According to SevenNet-0+D3(BJ) (machine-learned potential), ordered Sr0.5Ca0.5ZrO3 (Cmmm) has a Voigt–Reuss–Hill shear modulus of 86.82 GPa, a Hill Young's modulus E_H of 218.7 GPa, a total-energy difference E − E_P4/mmm of -80.76 meV per atom, a Poisson's ratio ν_H in the Hill approximation of 0.260, a longitudinal wave speed c_L in a polycrystal of 7.393 km/s and a v_t (polycrystal) of 4.212 km/s.